Simulation summary

Al2AgTi (space group I-4m2, #119) by r²SCAN => lattice constant a 3.903 Å, lattice constant c 8.504 Å, density 5.375 g/cm³, mean distance to the nearest neighbour 2.760 Å, shortest distance between two atoms 2.760 Å
CuO (space group P42/mmc, #131) by r²SCAN => lattice constant a 2.894 Å, lattice constant c 5.126 Å
Ge4SSe3 (space group P21), Sb substituting for Se (site 1 of 3), 1 in 12 by r²SCAN+rVV10 => lattice constant a 7.509 Å, lattice constant b 4.484 Å, lattice constant c 11.61 Å, mean distance from the doped site to its 3 nearest neighbours 2.711 Å, change in volume per atom 0.398 %
AuCuBa2O4 (space group P4/mmm, #123) by r²SCAN => lattice constant a 3.826 Å, lattice constant c 9.218 Å
ZrTe2S6 (space group C2/m), Ga substituting for Te, 1 in 6 by r²SCAN+D3(BJ) => lattice constant a 12.00 Å, lattice constant b 3.690 Å, lattice constant c 10.52 Å, mean distance from the doped site to its 6 nearest neighbours 2.495 Å, change in volume per atom -2.857 %
W2B (space group I4/mcm, #140), nitrogen substituting for boron, 1 out of 8 by r²SCAN => lattice constant a 5.513 Å, lattice constant c 4.818 Å, mean distance from the doped site to its 10 nearest neighbours 2.399 Å, change in volume per atom -0.506 %
Ga2Te5 (space group Cmc21, #36) by HSE06+D3 => lattice constant a 4.150 Å, lattice constant b 16.18 Å, lattice constant c 13.64 Å, density 5.639 g/cm³, mean distance to the nearest neighbour 2.659 Å, mean distance from Ga to its 4 nearest neighbours 2.652 Å [measured: Ga2Te5 (tetragonal, I4/m): density 5.85 g/cm³]
Al2SrAs2 (space group R-3m, #166) by r²SCAN => lattice constant a 4.046 Å, lattice constant c 26.23 Å
ordered Ga0.4Al0.6N (space group I-4m2, #119), tin substituting for aluminum (site 1 of 2), 1 out of 15 by r²SCAN => lattice constant a 3.152 Å, lattice constant c 22.21 Å, mean distance from the doped site to its 4 nearest neighbours 2.099 Å, change in volume per atom 2.147 %
CaTiGeO5 (space group C2/c), Ta substituting for Ti, 1 in 4 by r²SCAN => lattice constant a 6.661 Å, lattice constant b 8.925 Å, lattice constant c 7.201 Å, mean distance from the doped site to its 6 nearest neighbours 1.983 Å, change in volume per atom 1.429 %
CoB (space group Cmcm, #63) by PBEsol => lattice constant a 2.812 Å, lattice constant b 7.138 Å, lattice constant c 3.021 Å, density 7.637 g/cm³, mean distance to the nearest neighbour 1.947 Å, mean distance from Co to its 7 nearest neighbours 2.093 Å [measured: CoB (Pnma): density 7.25 g/cm³ (291 K)]
TiZrMg2N4 (space group P2/m, #10) by r²SCAN => lattice constant a 5.368 Å, lattice constant b 3.120 Å, lattice constant c 5.392 Å
Mo2FeB2 (space group P4/mbm), C substituting for B, 1 in 12 by r²SCAN => lattice constant a 5.760 Å, lattice constant c 3.137 Å, mean distance from the doped site to its nearest neighbour 1.749 Å, change in volume per atom -0.391 %
AgAuScY (space group F-43m, #216) by r²SCAN => lattice constant a 7.007 Å, density 8.469 g/cm³, mean distance to the nearest neighbour 3.034 Å, shortest distance between two atoms 3.034 Å
A15 Nb3Si (space group Pm-3n, #223), bismuth substituting for silicon, 1 out of 16 by r²SCAN => lattice constant a 5.116 Å, mean distance from the doped site to its 12 nearest neighbours 2.973 Å, change in volume per atom 1.081 %
Al6Cu2CoRh (space group P3m1, #156), germanium substituting for aluminum (next to 6 Al, 1 Co, 1 Cu and 3 Rh), 1 out of 18 by PBEsol => lattice constant a 4.066 Å, lattice constant c 10.03 Å, mean distance from the doped site to its 11 nearest neighbours 2.739 Å, change in volume per atom -0.177 %